Computed values

[r2SCAN+rVV10] Tl3NaRb4Br8 [R-3m, rhombohedral]: energy offset between the first and second valence bands = 0.00 eV
[r²SCAN] FrTlS2O8 [R-3, rhombohedral]: energy offset between the first and second valence bands = 0.00 eV
[r²SCAN] Cd2SO6H2 [C2/c, monoclinic]: energy offset between the first and second valence bands = 0.00 eV
[r²SCAN] LiSrInO3 [P21/m]: energy offset between the first and second valence bands = 0.01 eV
[r²SCAN] ZnMg6CaO8 [P4/mmm, tetragonal]: energy offset between the first and second valence bands = 0.64 eV
[r2SCAN+rVV10] Nb3SBr6Cl [P3m1, trigonal]: energy offset between the first and second valence bands = 0.00 eV
[r²SCAN] Ba2HoTaO6 [Fm-3m]: energy offset between the first and second valence bands = 0.00 eV
[r²SCAN] FrRa2Nb3O10 [P4/mmm]: energy offset between the first and second valence bands = 0.00 eV
[r²SCAN] VSc3O7 [C2221, orthorhombic]: energy offset between the first and second valence bands = 0.17 eV
[r²SCAN] barium hexafluorozirconate [Cmme, orthorhombic]: energy offset between the first and second valence bands = 0.00 eV
[r²SCAN] IrSbSe [Pca21, orthorhombic]: energy offset between the first and second valence bands = 0.08 eV
[r2SCAN+rVV10] NaCsPo [P4/nmm, tetragonal]: energy offset between the first and second valence bands = 0.00 eV
[r2SCAN+rVV10] BiBa2TlS5 [Cmc21, orthorhombic]: energy offset between the first and second valence bands = 0.30 eV
[r2SCAN+rVV10] C7H8O5 [C2/c, monoclinic]: energy offset between the first and second valence bands = 0.00 eV
[r²SCAN] K2GeO2 [P-1, triclinic]: energy offset between the first and second valence bands = 0.28 eV
[r2SCAN+rVV10] BiCdSrK2Sb [Pmc21, orthorhombic]: energy offset between the first and second valence bands = 0.00 eV
[r2SCAN+rVV10] C9H14N2O6 [P21]: energy offset between the first and second valence bands = 0.04 eV
[r2SCAN+rVV10] Sr2BaNa3Sb2As [Amm2, orthorhombic]: energy offset between the first and second valence bands = 0.16 eV
[r²SCAN] Rb2ThB2O6 [R-3m, rhombohedral]: energy offset between the first and second valence bands = 0.31 eV
[r²SCAN] RbTl2Rh3F12 [R-3m]: energy offset between the first and second valence bands = 0.05 eV
[r2SCAN+rVV10] CaBaS2 [P63/mmc, hexagonal]: energy offset between the first and second valence bands = 0.37 eV
[r2SCAN+rVV10] In2BiRbBr6 [R3, rhombohedral]: energy offset between the first and second valence bands = 0.21 eV
[r²SCAN] lanthanum rhodate [Imma, orthorhombic]: energy offset between the first and second valence bands = 0.22 eV
[r²SCAN] Sn3Sr2BaO9 [C2, monoclinic]: energy offset between the first and second valence bands = 0.01 eV